First-principles data

Within PBEsol, Ga9Mn3Y (C2/m, No. 12) (with the lattice vectors of YMn3Al9) is found to have a mean distance to the nearest neighbour of 2.548 Å and a mean distance from the Ga site to its first shell of neighbours of 2.799 Å.

Ag$_{7}$Ga$_{3}$ (C2/m, no. 12) was studied in PBEsol, where its volume equals 16 Å³ per atom.

Na$_{2}$TlScCl$_{6}$ (P4/mmm, no. 123) was studied in PET-OMAD-S (machine-learned potential), where its energy of formation equals -1.5 eV per atom.

InAl$_{3}$N$_{3}$P (Cm, no. 8) was studied in PET-OMat-S (machine-learned potential), where its shear modulus (Hill average) equals 48.30 GPa, its Young's modulus (Hill average) equals 124.8 GPa, its Poisson's ratio (Hill average) equals 0.291, its longitudinal speed of sound in a polycrystal equals 6.712 km/s, its transverse speed of sound in a polycrystal equals 3.641 km/s and its elastic Debye temperature equals 487.1 K.

Rb$_{2}$MgHgF$_{6}$ (Fm$\bar{3}$m, no. 225) was studied in PBEsol, where its bulk modulus equals 64 GPa.

TiVSn2S8 (P-3m1) (-3.6% biaxial strain in the (0001) plane, other dimensions held) was studied in LDA, where its net moment equals 0.1 μB per atom.

Within r²SCAN, Zr$_{2}$Pt$_{2}$GaAl (P$\bar{6}$m2, no. 187) ([1$\bar{1}$00]–[0001] shear strain: +2.25%) is found to have a density of states within about 0.2 eV of the Fermi level of 0.573 states/eV per atom, an energy relative to the unstrained cell of 1.438 meV/atom and a shear stress of 1.165 GPa.

CrV$_{2}$MoN$_{4}$ (P3m1, no. 156) (P3m1 chemical order, 4% hetero-pairs) was studied in AM05 (remark: doubtful: it includes the strain energy of another functional's geometry), where its energy relative to the P3m1 order with 9% unlike pairs equals -17.78 meV/atom.

IrCr$_{2}$SbO$_{8}$ (Cmmm, no. 65) (ε_[001] = -0.75%, uniaxial) was studied in r²SCAN (remark: doubtful), where its density of states within about 0.4 eV of the Fermi level equals 0.209 states/eV per atom, its spin polarisation near the Fermi level equals 85.44 %, its largest spin moment on one atom equals 2.641 μB, its energy relative to the unstrained cell equals 0.807 meV/atom and its uniaxial stress, positive in tension equals -3.076 GPa.

Within r²SCAN, Hf$_{2}$CuCo$_{3}$ (P6$_{3}$/mmc, no. 194) is found to have an energy of formation of -0.2 eV per atom.

Within r²SCAN, Ga$_{2}$AlNAs$_{2}$ (P$\bar{3}$m1, no. 164) is found to have an energy of formation of 0.1 eV per atom.

Within r²SCAN, V6NiGa (Pm-3) (on the lattice of Mo6NiGa) is found to have a mean distance to the nearest neighbour of 2.464 Å and a mean distance from the V site to its 14 nearest neighbours of 2.852 Å.